the fcc Rh(111) / 12.4 S atoms per nm² / fcc Rh(111) junction, listed from the bottom up, close-packed rows parallel, the two leads twinned | r2SCAN (remark: an idealized interface; a lower structure may exist) | mean Bader partial charge of S in the interlayer -0.35 e | d_min(S-Rh) 2.19 Å
the fcc Ir(111) / 12.1 S atoms per nm² / fcc Ir(111) junction, listed from the bottom up, close-packed rows parallel, the two leads aligned | r2SCAN (remark: an idealized interface) | mean Bader partial charge of S in the interlayer -0.25 e | d_min(S-Ir) 2.24 Å